We ran DFT (LDA) on substitutional Sb on the Se site (SbSe) (site 2 of 3) in TaMoSe3Te in P3m1, No. 156 (dopant: Sb, 16.7%) and found that its mean density of states in a window of roughly ±0.4 eV centred on E_F is 0.392 states/eV per atom. When Al2AsSb in Cm is calculated with SevenNet-l3i5 (machine-learned potential), the isotropic shear modulus μ (Hill approximation) is 22.86 GPa, the Hill Young's modulus E_H is 60.40 GPa, the c11 is 86.12 GPa, the c12 is 37.99 GPa, the c13 is 40.00 GPa and the c33 is 100.7 GPa. We ran DFT (r2SCAN) on the (11-20) surface of Zn3GeO4 in R3m (8.5 Å film) (remark: doubtful: it includes the strain energy of another functional's geometry) and found that its surface energy σ is 0.47 J/m². We ran DFT (LDA) on a 2D sheet of InGaSeTe in R3m, No. 160 (1L nanosheet) and found that its cleaving energy is 0.18 J/m².